Calculations on Ir_Sn in cassiterite (SnO2) (charge +2, spin 1/2, about D2h symmetry, nucleus: O with 1 Ir at 1.95 Å and 2 Sn at 2.11 to 2.16 Å, 1.95 Å from the atom with the most spin, mean of 4 alike) with r2SCAN on HSE06 geometries (remark: in a test radical the isotropic part was over 25% off the all-electron value) yield a ¹⁷O Fermi contact term of -12.4 MHz and an anisotropic ¹⁷O hyperfine coupling constant b (A∥ = a + 2b) of -15.5 MHz.
Calculations on the gas-phase proton-transfer reaction RhH2F4 + H2 → RhH3F3 + HF with r2SCAN-D4//ωB97X-D3(BJ) (remark: the same calculation in ωB97M-V missed its lab check on transition metals' reaction enthalpies; a species has a lower, rearranged form; a species is a high-lying quartet, not what would really form) yield a ΔHr(T = 298 K) of -120.8 kJ/mol.
Calculations on interstitial Pt in InAl7N8 (space group Cm) (an ordered alloy, with the pure elements as reservoirs) with r2SCAN with HSE06 band edges (remark: a lower state may be missing; not checked against measurements) yield a defect formation enthalpy with the Fermi energy at midgap of 5.64 eV and an equilibrium charge state for a mid-gap Fermi level of 0.00 e.
Calculations on an Au_Si-B_Si pair in Si (net spin 2 μB at charge 0 and 3 μB at charge -1) with HISS (remark: the spin is unsure; the pair isn't bound at some charges; such values missed their lab check) yield an emission FWHM at 0 K for electron capture in charge state 0 of 0.11 eV.
With r2SCAN+rVV10, we obtain for polar orthorhombic (Pca21) Hf0.25Zr0.75O2 with Ca on 6.25% of the cation sites and compensating vacancies on 3.12% of the O sites (stress-free, one quasi-random Zr23Hf7Ca2O62 cell, single domain, axis 1 the long one and 3 along the polarization as counted from fluorite) a frozen-ion piezoelectric stress coefficient e33 of 0.55 C/m2, an e33 (internal-strain contribution) of -1.82 C/m2 and a clamped-ion elastic stiffness C33 of 412 GPa.
With DD-PBE0 on HSE06 geometries, we obtain for a Si_Hf-Ti_Hf pair in monoclinic HfO2 (charge -1, spin 1/2, about C1 symmetry, nucleus: Ti with 7 O at 2.01 to 2.33 Å and 1 Si at 2.83 Å, part of the defect and with the most spin) (remark: transition-metal guests' couplings missed their lab check; the orbital term is left out, and may be large) a ⁴⁷Ti anisotropic hyperfine coupling b (A∥ = a + 2b) of 16.3 MHz.
Calculations on RuCp2 adsorbed on hydroxylated α-Al2O3(1-102), with 4.1 terminal OH and 4.1 bridging OH per nm² (coverage 0.82 per nm², intact) with r2SCAN+rVV10 yield a shortest nonbonded distance from Ru of the adsorbed species to H of the substrate surface of 2.89 angstrom and a largest change in ruthenium-carbon bond length on adsorption of 0.031 angstrom.
Calculations on the reaction O-H* + SnMe(NMe2)3 → O-Sn(NMe2)3* + CH4 (first ligand exchange) on α-cristobalite SiO2(101) with 4.9 single silanols per nm² (1.63 nm² cell) with HSE06-D3(BJ)//r2SCAN+rVV10 (remark: r2SCAN+rVV10 missed its lab check on barriers; a barrierless path may exist) yield a transition-state energy above the adsorbed reactants of 1.60 eV, an ETS relative to the separated reactants of 0.18 eV and an E(TS) − E(adsorbed products) of 2.02 eV.
With HSE06 on r2SCAN geometries, we obtain for an O atom (bonded to 1 In and 3 Zn; 2.55 Å from the defect) at interstitial H (charge -1; as H on metal; nearest metals In at 1.9 Å, Zn at 2.0 Å, In at 2.2 Å, In at 3.0 Å and In at 3.4 Å) in amorphous indium-zinc oxide (1:1 In:Zn) (remark: such values missed their lab check; a learned potential made the glass; usually not the lowest form at this charge; includes a lasting rearrangement of the glass) a ¹⁷O NMR quadrupolar coupling parameter C_Q of 1.29 MHz.
With RPBE//r2SCAN+rVV10, we obtain for clean CoSi2(111) (Si-Co-Si trilayer at the surface) after uptake of 0.9 Br/nm² (1.10 nm² cell) an E_vac − EF of 4.90 eV and a work function change relative to the unmodified surface of -0.15 eV.
Calculations on a parallel bilayer of CdI2-type ZnBr2 on HfSe2 midway between AbC AbC and AbC BcA stacking (sites lettered from the bottom, anions in capitals, strained to a common lattice) with HSE06-D3(BJ) on r2SCAN+rVV10 geometries (remark: not checked against measurements; sensitive to the layer spacing, which this method didn't relax) yield a total energy referenced to the AbC AbC stacking order of 23.80 meV per unit cell.
Calculations on the band of the S-H stretch of weakly hydrogen-bonded SH bonded to Ge (one mode per cell) at the reacting site before the step S-H* + SiMe3(NMe2) → S-SiMe3* + HNMe2 on Ge(100)-(2×1) with coadsorbed SH and H (one pair per dimer, all SH along one edge of the dimer row) (1.3 nm² cell) with GGA-PBEsol yield a ⟨d⟩ of the stretching bonds of 1.367 angstrom.
With HSE06-D3(BJ)//r2SCAN+rVV10, we obtain for the etch step (*N)2SiF2 + HF(g) → (*N)SiF3 + *NH (HF breaking the Si-N back bond; once the site has reacted with 1 HF) on amorphous Si3N4 functionalized with NH2 (4.3/nm²) and NH (4.3/nm²) (at the Si that starts bonded to F at 1.59, F at 1.61, N at 1.73 and N at 1.75 Å, whose 1.73 Å bond breaks, 1.16 nm² cell) (remark: r2SCAN+rVV10 missed its lab check on barriers; a proton is already shared or passed in the adsorbed state; its edge-sharing tetrahedra may be unusually reactive; one patch of a glass that a learned potential made; one site of one small amorphous model; the surface is metastable, as it has a lower form) an intrinsic activation barrier (referenced to the adsorbed reactants) of 1.57 eV.
Calculations on the reaction Ga(CH3)3(g) + H* → Ga(CH3)2* + CH4(g) (exchange with a surface group; the molecule's C atom bonds to the surface group's H atom, and the rest of the molecule stays on the surface) at a surface In atom on H-terminated InN(0001) (H on three top atoms in four, 1.30 nm² cell) with r2SCAN+rVV10 (remark: not checked against measurements; the barrier may be largely the molecule's release from another site) yield a transition-state energy relative to the adsorbed state of 1.20 eV, a transition state energy with respect to the isolated reactants of 0.13 eV and a reverse activation barrier measured from the adsorbed final state of 1.87 eV.
Calculations on a Ga_Zr-Ge_Zr pair in monoclinic ZrO2 (charge 0, spin 1/2, about C1 symmetry, nucleus: Zr with 7 O at 2.04 to 2.37 Å, 4.83 Å from the atom with the most spin) with PBEsol on HSE06 geometries (remark: a lower, rearranged state exists; the isotropic part lacks core polarization) yield an axial hyperfine parameter b of ⁹¹Zr (defined by A∥ = a + 2b) of -0.38 MHz.
Calculations on the aqueous cleavage of the Si-Si bond of Si(OH)3-SiH2CH3 (a cluster model of carbon-doped silicon) by F⁻ (3 further explicit waters, etchant at 1 mol/L, associative path) with r2SCAN-D4/SMD//B3LYP-D4 (remark: this method missed its lab check) yield a Gibbs free energy barrier at 25 °C (largest rise from the reactants or any preceding minimum) of 72.6 kJ/mol and a log10 of the Eyring rate constant per bond (s⁻¹) at 25 °C and 1 M etchant of 0.1.
With r²SCAN, we obtain for an In atom (bonded to 6 O; 3.97 Å from the defect) at an O vacancy (charge 0; the missing O was bonded to 4 In; nearest metals In at 1.9 Å, In at 2.3 Å, In at 2.6 Å, In at 2.6 Å and In at 2.8 Å) in amorphous In-Ga-Zn oxide (In:Ga:Zn = 3:1:1) (remark: not checked against measurements; a learned potential made the glass; it may ionize in a larger cell; with the core hole its sign may differ) an initial-state ΔBE(In 1s) vs. the In mean in the defect-free film of -0.13 eV and an In 1s BE shift (initial state only, same atom, defective minus pristine) of 0.23 eV.
Calculations on TS-2 of aqueous HF2⁻ attack cleaving the Ge–Ge bond in Ge(GeH3)(OH)2-GeH3, a germanium cluster model (2 further explicit waters, etchant at 1 mol/L, direct path with no adduct; at this point: 3 H transfers) with ωB97M-V/SMD//B3LYP-D4 yield an IAO atomic charge at the Ge centre of 1.34 e and a leaving Ge atom charge (IAO) of -0.09 e.
Calculations on the gas-phase proton-transfer reaction TiBr2I2 + HI → TiBrI3 + HBr with CCSD(T)//ωB97X-D3(BJ) (remark: the same calculation in ωB97M-V missed its lab check on transition metals' reaction enthalpies) yield a ΔHr(T = 298 K) of 6.4 kJ/mol.
With LAK on r2SCAN geometries, we obtain for an O atom (bonded to 1 In and 3 Zn at 1.96 to 2.16 Å) in amorphous multicomponent oxide with In, Ga and Zn cations in a mole ratio of 2:1:2 (defect-free, quenched sample 6) (remark: such values missed their lab check; a learned potential made the glass) a ¹⁷O NMR quadrupolar coupling parameter C_Q of 2.99 MHz.
With HSE06 at r2SCAN's lattice, we obtain for a Be_Al-Sc_Al pair in AlN (charge 0, C1 symmetry, atom: the defect's Be, with 3 N as neighbours) an Einstein frequency along the stiffest axis (all other atoms fixed) of 700 1/cm.
Calculations on oxygen vacancy with incorporated hydrogen near the interface between amorphous HfO2 and the amorphous SiO2 beneath it (2.0 Å into the amorphous HfO2 from interface 1) with HSE06 (remark: one site in one model; the glass itself may hold the carrier; includes a wider rearrangement of the stack; this method missed its lab check) yield a (+1/-1) charge transition level above the VBM of amorphous HfO2 of 4.71 eV and a (-1/-3) charge transition level above the VBM of amorphous HfO2 of 4.93 eV.
With GGA-PBEsol, we obtain for polar orthorhombic (Pca21) Hf0.5Zr0.5O2 with Zn on 3.12% of the cation sites and compensating vacancies on 1.56% of the O sites ((111) film at 0% biaxial strain, one quasi-random Zr16Hf15ZnO63 cell, uniform polarization reversal with the polar and spacer layers swapping roles) (remark: the same calculation in r2SCAN+rVV10 missed its lab check; real films switch at far lower fields) an intrinsic switching field from the maximum slope of the energy path, forward of 11.4 MV/cm and an intrinsic Ec from the steepest slope of the path (backward) of 9.8 MV/cm.
Calculations on an ordered monolayer of the phosphonic acid C4H11O3P (R-PO(OH)2 → RPO3* + H2, R = butyl) on clean Pt(111) single-crystal surface (3.75 molecules per nm², 1 per cell) with optB88-vdW on rev-vdW-DF2 geometries (remark: not checked against measurements; noisy by about 0.05 eV) yield a substrate workfunction (WF) before SAM deposition of 6.00 eV.